Formula & Space group & Case & Method & Remark & Result \\
\hline
hydroxylated wurtzite ZnO(0001), with 5.6 bridging OH per nm² & - & surface Zn atom (bonded to 3 O, and to N of the adsorbate; 1.1 Å below the adsorbate-free surface's top heavy atom; one of 2 alike) beside intact adsorbed Hf(NMe2)4, coverage 0.92 per nm² & r2SCAN on r2SCAN+rVV10 geometries & the slab has an unscreened polarization field; a bond of the surface opens & Q$_{Bader}$ of Zn (ground state) 1.25 e; Zn Bader charge (core-hole state, incl. hole charge) 1.81 e; difference between the highest and lowest initial-state Zn 2p3/2 shifts of like atoms 0.09 eV \\
amorphous 2:3:1 indium-gallium-zinc oxide & - & O atom (neighbours Ga at 1.86 Å (which has 4 O), Ga at 2.06 Å (6 O), In at 2.20 Å (5 O), In at 2.23 Å (5 O)), defect-free, quenched sample 4, 1 eV broadening, energy scale calibrated to ZnO's measured peak & LAK with a full core hole on r2SCAN geometries & such values missed their lab check; a learned potential made the glass & O K-edge onset energy (σ = 0.25 Mb) 532.23 eV; centroid energy of the O K-edge absorption spectrum between 528 and 548 eV 538.57 eV; photon energy of the 1st of 3 absorption maxima at the oxygen K edge 533.5 eV; O K-edge XAS peak position (peak 2 of 3) 537.8 eV; hν at O K-edge XAS peak 3 of 3 544.7 eV \\
the reaction Ir(acac)(CO)2* → Ir(CH3C(O)CC(CH3)O)(CO)2* + H* on Ir(211) precovered with 2.2 Si per nm² & - & 1.82 nm² cell, acac: acetylacetonate & r2SCAN+rVV10//rev-vdW-DF2 & the same calculation in rev-vdW-DF2 missed its lab check on clean surfaces' barriers; it binds differently on the clean surface & ΔE$_a$,app (covered − clean), with gas-phase reference states 0.67 eV \\
gas-phase silylation NbH3Cp2 + Si2H6 → NbH2(SiH3)Cp2 + SiH4 & - & - & PBE0-D3(BJ)//ωB97X-D3(BJ) & not checked against measurements & activation enthalpy at 298 K relative to the separated reactants on the singlet surface 173.6 kJ mol⁻¹ \\
a-GaZnO (Ga:Zn = 1:1) & - & O atom (bonded to 2 Ga and 1 Zn at 1.84 to 1.97 Å) (the lower in coupling of 2 such), defect-free, quenched sample 3 & LAK on r2SCAN geometries & such values missed their lab check; a learned potential made the glass & ¹⁷O quadrupole coupling constant (C_Q) 5.62 MHz \\
a-InZnO (In:Zn = 1:1) & - & O atom (bonded to 2 In and 2 Zn; 2.50 Å from the defect) at interstitial H (charge -1; as H on metal; nearest metals Zn at 1.6 Å, Zn at 1.6 Å, In at 2.9 Å, In at 2.9 Å and In at 3.2 Å) & LAK on r2SCAN geometries & such values missed their lab check; a learned potential made the glass; usually not the lowest form at this charge; includes a lasting rearrangement of the glass & ¹⁷O quadrupole coupling constant (C_Q) 4.01 MHz \\
PtSi & Pnma & cleavage on the (001) plane, MnP-type structure, axes b < a < c, cut between atomic planes 0.98 Å apart, with Si outermost on both sides, reconstructed in a cell of 5.61 × 7.22 Å & r2SCAN+rVV10 on r2SCAN geometries & not checked against measurements; in r2SCAN the structure is unstable, or nearly so, even before it's strained & ideal work of separation to form two relaxed surfaces in the most favorable configuration found with r2SCAN 3.38 J m-2 \\
amorphous 4:1:1 indium-gallium-zinc oxide & - & O atom (bonded to 1 In and 2 Zn; 3.13 Å from the defect) at an O vacancy holding one H (charge -1; as H on metal; the missing O was bonded to 2 In, 1 Ga and 1 Zn; nearest metals In at 1.7 Å, Ga at 1.8 Å, Zn at 2.3 Å, In at 2.5 Å and Zn at 3.8 Å) & r2SCAN meta-GGA & not checked against measurements; a learned potential made the glass; metals trap two of the electrons, and in HSE06 such forms are almost never as stable as charge +1; without the cell's charged background, about 0.2 eV higher per unit of positive charge; with the core hole its sign may differ & ΔE$_B$(O 1s, initial state) with respect to the pristine-film O average -0.55 eV; initial-state oxygen 1s core-electron binding energy minus that of the same atom without the defect 0.09 eV \\
CoCp2 adsorbed on bare NiSi(010), in the setting Pnma, whose b is the shortest axis & - & coverage 0.89 per nm², intact & r2SCAN+rVV10 & partly dissociated, with a bond stretched by over 18%; the thin slab distorts; the surface is metastable, as it has a lower form; a bond of the surface opens & q$_{ads}$ (Bader, net) -0.62 e; change in work function on adsorption (ΔΦ) -0.98 eV; adsorbate magnetic moment, Hirshfeld spin analysis, magnitude 0.00 μ_B \\
clean GaAs(001)-c(4×4)α & - & reaction GaCl3(g) → GaCl2* + Cl* (dissociative adsorption; GaCl2 goes to the As atom and Cl to the Ga atom) at the two atoms of one dimer (bare Ga and bare As), the dimer is the middle one of its block, 1.28 nm² cell & r2SCAN+rVV10 & this method missed its lab check on barriers & activation barrier relative to the adsorbed state 0.41 eV; apparent barrier referenced to separated reactants -1.01 eV; reverse activation barrier E$_a$(rev) 0.08 eV \\
TMS-functionalized α-cristobalite SiO$_2$(101) with 2.4 O-TMS and 2.4 OH per nm² & - & O atom (in a molecule with no bond to the surface; bonded to C and Si; one of 3 alike) of intact adsorbed (3-aminopropyl)triethoxysilane, coverage 0.61 per nm² & r2SCAN+rVV10 & one of several forms of this termination & d(O–C) 1.43 angstrom; d(O–Si) 1.64 angstrom; z − z(top heavy atom of the adsorbate-free surface) 2.3 angstrom \\
amorphous 1:1:2 indium-gallium-zinc oxide & - & O atom (bonded to 4 In; 3.40 Å from the defect) at interstitial H (charge -1; as a hydroxyl; nearest metals Zn at 2.5 Å, Zn at 2.6 Å, Ga at 2.7 Å, In at 2.9 Å and Zn at 3.0 Å) & LAK on r2SCAN geometries & such values missed their lab check; a learned potential made the glass; metals trap two of the electrons, and in HSE06 such forms are almost never as stable as charge +1; includes a lasting rearrangement of the glass & ¹⁷O quadrupole coupling constant (C_Q) -2.35 MHz \\